cubic AsGa, Mg_Ga–O_As pair, charge state -2, Cs symmetry
functional: r²SCAN
mean bond length d_O–Ga from the defect O to its 2 nearest Ga atoms (64-atom host supercell, 1×1×1 k-mesh): 1.919 Å
Mg–O bond length at the defect (64-site supercell, single k-point): 2.003 Å
total spin magnetic moment: 0 Bohr magnetons